DFT results

Formula	Space group	System	Method	Remark	Result	experimental value
MgScNi	P31m	Cu substituting for Ni (9-fold site), 1 in 9	SevenNet-0 (machine-learned potential)	doubtful: it relaxed to a cell whose proportions differ from the given one's by over 8%	substitution energy E_sub 0.14 eV	-
InAlBi2	I-42d	-	r2SCAN meta-GGA	-	a 6.562 Å; unit cell dimension c 13.09 Å; D_calc 6.598 g/cm³; mean NN distance 2.802 Å; smallest interatomic separation 2.762 Å	-
MnPd2In	Fm-3m	Mg-on-Mn substitution, 1 in 8	r2SCAN meta-GGA	-	N(E) within ~0.4 eV of EF 0.410 states/eV per atom; spin polarization around the Fermi energy -14.55 %; total magnetization of the cell 31.08 Bohr magnetons; maximum local spin moment 4.315 Bohr magnetons	-
InAlPSb	Cc	(010)-oriented surface, 8.5 Å film	DFT (PBEsol)	-	calculated smallest direct gap 1.327 eV	-
PdAu2Sn2	C2/c	(001)-oriented surface, 13.1 Å film	HSE06 hybrid DFT	-	work function Φ 4.53 eV	-
ZrPd3	I4/mmm	(100)-oriented surface, 5.9 Å film	r2SCAN meta-GGA	-	mean NN distance 2.758 Å; film thickness measured between the outermost atomic centers 3.943 Å; smallest interatomic separation 2.732 Å	-
Ba3SrRu2O9	P-3m1	-	DFT (PBEsol)	-	N(E) within ~0.4 eV of EF 0.598 states/eV per atom; maximum local spin moment 0.000 Bohr magnetons	-
Rb2BaCd2Se3S	Cm	-	HSE06 hybrid DFT	-	cell volume per atom 34.2 Å³/atom	-
Cs2LiAlCl6	Fm-3m	-	r2SCAN meta-GGA	-	a 10.08 Å	-
Ba4Mg4Pb3Ge	I4mm	-	PET-OMAD-S (machine-learned potential)	-	B0 28 GPa	-
Ti3VCN3	R3m	(11-20)-oriented surface, 5.9 Å film	HSEsol	-	calculated VBM–CBM gap 0.00 eV	-
BaCuP2O7	P-1	-	r2SCAN+D3(BJ)	-	maximum local spin moment 0.733 Bohr magnetons	-
TiNbMoZn	P4mm	(110)-oriented surface, 9.2 Å film	DFT-LDA	doubtful: it includes the strain energy of another functional's geometry	specific surface energy 2.58 J/m2	-
Cs2NaAlF6	Fm-3m	neutral F vacancy, 40-atom cell, from the pure elements	SevenNet-0 (machine-learned potential)	-	energy of formation 4.15 eV	-
LaAuOS	Cmme	neutral La vacancy, 32-atom cell, from the pure elements	HSE06 hybrid DFT	doubtful: it includes the strain energy of another functional's geometry	energy of formation 11.50 eV	-
Ta3Al2C	P4132	Hf-on-Ta substitution, 1 in 12	DFT-LDA	doubtful: it includes the strain energy of another functional's geometry	substitution energy E_sub -0.24 eV	-
TaV2Si6	C222	(001)-oriented surface, 6.4 Å film	DFT-LDA	doubtful: it includes the strain energy of another functional's geometry	specific surface energy 2.62 J/m2	-
Ti2Sn	Cmcm	(001) surface, 11.1 Å film	HSE06 hybrid DFT	-	N(E) within ~0.2 eV of EF 0.899 states/eV per atom	-
Hg4SSe2Te	P1	-	r2SCAN+D3(BJ)-ATM	-	calculated energy separation between the highest filled and lowest empty states 0.000 eV	-
MnNi3Ga2	P-3m1	(10-10)-oriented surface, 3.5 Å film	DFT-LDA	-	N(E) within ~0.2 eV of EF 0.655 states/eV per atom; spin polarization around the Fermi energy -39.36 %; maximum local spin moment 3.796 Bohr magnetons	-
Sc6IrSb2	P-62m	-	DFT (PBEsol)	-	cell volume per atom 21.6 Å³/atom	-
Ca2RhIn3	R-3m	-	HSEsol	-	N(E) within ~0.4 eV of EF 0.405 states/eV per atom	-
Cr23C6	Fm-3m	-	optB88-vdW	doubtful: it includes the strain energy of another functional's geometry	formation enthalpy -0.11 eV per atom	formation enthalpy -87.2 kcal/mol, or -0.13 eV/atom (298 K)
Mg2Si	Fm-3m	-	MS-PBEl	doubtful	refractive index at 193 nm 0.459	refractive index 4 (at 550 nm, approximate value)